First-principles data

tetragonal P4mm PbZr$_{0.5}$Ti$_{0.5}$O$_{3}$(001) ferroelectric capacitor with Rh(001) electrodes under short-circuit boundary conditions, 17 cation planes thick, ending in (Zr,Ti)O2, ordered alloy, fcc Rh strained to fit the film, abrupt single-domain model; r²SCAN+rVV10 (remark: not checked against measurements; the electrode is strained by up to 6.0%); out-of-plane zero-field polarization of the structure at the film center 77.8 μC/cm2; electric flux density D at mid-thickness of the film 76.1 μC/cm2; relative change in out-of-plane lattice spacing from bulk to film center at the same in-plane lattice -0.6 %
gas-phase insertion reaction of SiF$_{2}$ with CuI giving Cu(SiF$_{2}$I); transition-state theory with Eckart tunneling on ωB97M-V//ωB97X-D3(BJ) (remark: this method missed its lab check on rates; in ωB97M-V at 300 °C it's limited by collisions, so only an upper bound; part of the path wasn't followed, so the barrier may be higher; overstated, as the saddle lies below the reactants; may be far slower at low pressure); log10 of the reaction efficiency k/k$_{coll}$ at 100 °C in the high-pressure limit 0.0; log10 of the reaction efficiency k/k$_{coll}$ at 200 °C in the high-pressure limit 0.0; log10 of the reaction efficiency k/k$_{coll}$ at 300 °C in the high-pressure limit 0.0; log10 of the reaction efficiency k/k$_{coll}$ at 400 °C in the high-pressure limit 0.0
zinc-blende ZnS(110), with one H2S for each top Zn, a third of them split into SH and H, surface S atom (bonded to H and Zn, and to Al of the adsorbate; donating an H bond to S; level with the adsorbate-free surface's top heavy atom; one of 2 alike) beside the adsorbed product of the step S-H* + AlMe3 → S-AlMe2* + CH4, coverage 0.82 per nm²; r²SCAN+rVV10 (remark: the surface is metastable, as it has a lower form; the product may have lower forms); internuclear distance of the sulfur-hydrogen bond 1.35 Å; internuclear distance of the sulfur-zinc bond 2.33 Å; S(surface)-Al(adsorbate) bond distance 2.36 Å; hydrogen-bond distance from the donated H to the S acceptor 2.49 Å
amorphous Ga-Zn oxide (Ga:Zn = 1:2), O atom (neighbours Ga at 1.91 Å (which has 4 O), Zn at 1.97 Å (4 O), Zn at 2.09 Å (4 O), Zn at 2.21 Å (4 O)), defect-free, quenched sample 5, 1 eV broadening, energy scale calibrated to ZnO's measured peak; r²SCAN with half a core hole (remark: such values missed their lab check; a learned potential made the glass); O K-edge absorption onset at a cross section of 0.25 Mb 532.40 eV; O K-edge XAS intensity-weighted average energy (IWAE, 528–548 eV) 538.59 eV; O K-edge XAS peak position (1st of 3 peaks) 535.0 eV; O K-edge XAS peak position (peak 2 of 3) 537.2 eV; O K-edge photoabsorption peak location (no. 3 of 3) 541.5 eV